Simulation summary

otherwise clean Si(001)-2×1 with one P atom in the nearest like top site not bonded to the site, reaction H* + H* → H2(g) (recombinative desorption) at the two atoms of one dimer (Si-H and Si-H), 2.36 nm² cell
functional: r2SCAN+rVV10
d(H–H) at the TS (bond formed): 0.97 Å
transition-state interatomic distance of the Si–H bond broken in the reaction, smaller of two values: 1.68 Å
R(Si-H) in the transition-state geometry, longer of the two bonds broken: 2.08 Å
lower bound on the TS imaginary frequency: 864 cm^-1

otherwise H-covered Ge(001)-2×1, reaction SnH3* → SnH* + H2(g) (elimination from an adsorbed fragment; the group's H leaves with one of its own H atoms) at the two atoms of one dimer (Ge-SnH3 and Ge-H), 2.56 nm² cell
functional: r2SCAN+rVV10
remark: the surface rearranged as it relaxed
d(H–H) at the TS (bond formed): 1.27 Å
transition-state interatomic distance of the Sn–H bond broken in the reaction, smaller of two values: 1.85 Å
R(Sn-H) in the transition-state geometry, longer of the two bonds broken: 1.98 Å
lower bound on the TS imaginary frequency: 993 cm^-1

otherwise bare Si(001)-2×1 with a single-atomic-layer Ge termination, reaction GeH2* → Ge* + H2(g) (elimination from an adsorbed fragment; the group's H leaves with one of its own H atoms) bridging neighbouring atoms of two dimers in one row (Ge and Ge), 2.36 nm² cell
functional: r2SCAN+rVV10
remark: other bonds change too; the surface rearranged as it relaxed
d(H–H) at the TS (bond formed): 1.06 Å
transition-state interatomic distance of the Ge–H bond broken in the reaction, smaller of two values: 1.70 Å
R(Ge-H) in the transition-state geometry, longer of the two bonds broken: 1.78 Å
lower bound on the TS imaginary frequency: 940 cm^-1

otherwise clean Si(001)-2×1 with one Sn atom in the nearest like top site not bonded to the site, reaction H* + H* → H2(g) (recombinative desorption) at the two atoms of one dimer (Si-H and Si-H), 2.36 nm² cell
functional: r2SCAN+rVV10
d(H–H) at the TS (bond formed): 0.99 Å
transition-state interatomic distance of the Si–H bond broken in the reaction, smaller of two values: 1.67 Å
R(Si-H) in the transition-state geometry, longer of the two bonds broken: 2.02 Å
lower bound on the TS imaginary frequency: 907 cm^-1

α-cristobalite SiO2(101) with 4.9 single silanols per nm², reaction O-H* + SiH(NMe2)3 → O-Si(NMe2)3* + H2 (first ligand exchange), 1.63 nm² cell
functional: r2SCAN+rVV10
d(H–H) at the TS (bond formed): 0.96 Å
R(Si-O) in the transition-state geometry, new bond: 1.99 Å
transition-state interatomic distance of the O–H bond broken in the reaction: 1.25 Å
transition-state interatomic distance of the Si–H bond broken in the reaction: 1.68 Å
lower bound on the TS imaginary frequency: 1006 cm^-1

β-Si3N4(0001) terminated with 6.0 NH2 and 6.0 NH groups per nm², reaction N-SiH(NMe2)2* + H → N-SiH(NMe2)(NMeCH2)* + H2 (hydrogen abstraction by a radical; following N-H* + SiH(NMe2)3 → N-SiH(NMe2)2* + HNMe2; the grafted Si is bonded to one NH of the surface), 1.50 nm² cell
functional: r2SCAN+rVV10
d(H–H) at the TS (bond formed): 1.17 Å
transition-state interatomic distance of the C–H bond broken in the reaction: 1.21 Å
lower bound on the TS imaginary frequency: 437 cm^-1

otherwise uncovered (10-10) surface of GaN, reaction NH3(g) + H* → NH2* + H2(g) (exchange with a surface group; the molecule's H atom bonds to the surface group's H atom, and the rest of the molecule stays on the surface) at a surface Ga atom, 1.32 nm² cell
functional: r2SCAN+rVV10
d(H–H) at the TS (bond formed): 0.76 Å
transition-state interatomic distance of the N–H bond broken in the reaction: 2.41 Å
transition-state interatomic distance of the Ga–H bond broken in the reaction: 2.34 Å
lower bound on the TS imaginary frequency: 146 cm^-1

H-passivated Si(001)-(2×1) with −1.5% biaxial in-plane strain, reaction H* + H* → H2(g) (recombinative desorption) at neighbouring atoms of two dimers in one row (Si-H and Si-H), 2.29 nm² cell
functional: r2SCAN+rVV10
d(H–H) at the TS (bond formed): 0.79 Å
transition-state interatomic distance of the Si–H bond broken in the reaction, smaller of two values: 2.31 Å
R(Si-H) in the transition-state geometry, longer of the two bonds broken: 2.31 Å
lower bound on the TS imaginary frequency: 299 cm^-1

otherwise H-terminated 4H-SiC(000-1), reaction H(g) + SiH3* → SiH2* + H2(g) (abstraction by a radical) at a surface C atom, a neighbouring C bears H, 0.98 nm² cell
functional: r2SCAN+rVV10
remark: the saddle may be that of another motion
H-H distance at the transition state (a bond that the reaction forms): 2.29 Å
saddle-point distance R(Si···H) of the bond broken in the reaction: 1.49 Å